We ran DFT (PBEsol) on tetragonal intermetallic V$_2$NbCo$_3$ (#123) and found that its transverse speed of sound in a polycrystal is 2.909 km/s and its elastic Debye temperature is 423.0 K. When monoclinic LiGaSTe (#9) is calculated with DFT (r2SCAN), the formation energy is -0.95 eV/atom. We ran hybrid DFT (HSE06) on monoclinic Pb$_5$CdSn$_2$Se$_8$ (lead cadmium tin selenide) (#8) and found that its theoretical smallest direct gap is 0.890 eV. When monoclinic CHN$_5$O$_3$ (#9) is calculated with evGW@r2SCAN, the theoretical smallest direct gap is 7.909 eV.